First-principles data

When the initial uptake of tetrakis(dimethylamido)hafnium after the inhibitor (dimethylamino)trimethylsilane (100 Pa; a layer with a one-molecule gap in each cell wherever it stays) on bare W(110) versus amorphous Si3N4 with 4.3 F and 4.3 NH per nm² (precursor at 10 Pa) is calculated with transition-state theory on rev-vdW-DF2//r2SCAN+rVV10 (no better than guessing on published processes) (remark: this method missed its lab check on sticking probabilities; first steps on ideal surfaces, not a film's selectivity; one patch of a glass that a learned potential made; the limits are for a further step that takes 1 s or no time; the slab has a lower form; this approach missed its lab check on selectivity; uptake on W(110) may be too high), the lower limit of log10 of the uptake rate on W(110) over that on fluorinated Si3N4 (150 °C) is 1.5, the lower limit of log10 of the uptake rate on W(110) over that on fluorinated Si3N4 (250 °C) is 3.0, the lower limit of log10 of the uptake rate on W(110) over that on fluorinated Si3N4 (350 °C) is 4.0, the upper limit of log10 of the uptake rate on W(110) over that on fluorinated Si3N4 (150 °C) is 3.1, the upper limit of log10 of the uptake rate on W(110) over that on fluorinated Si3N4 (250 °C) is 4.4 and the upper limit of log10 of the uptake rate on W(110) over that on fluorinated Si3N4 (350 °C) is 5.3.